| compound | space group | system | theory | density of states within about 0.4 eV of the Fermi level [states/eV per atom] |
|---|---|---|---|---|
| Pd6CuGa | P4/mmm | neutral C interstitial, 32-atom cell | r²SCAN | 0.762 |
| Sr-Ir-Zn compound Sr₂IrZn | R3m, rhombohedral | Zr on the Sr site (Zr_Sr) (site 1 of 2), 1 in every 14 substituted | r²SCAN+SOC | 0.610 |
| gold indium tin antimonide (Au₄In₂SnSb) | I4/mmm, tetragonal | Pb on the Sn site (Pb_Sn), 1 in every 4 substituted | SOGGA | 0.408 |
| B₃N₂As | P3m1, trigonal | - | HSEsol | 0.059 |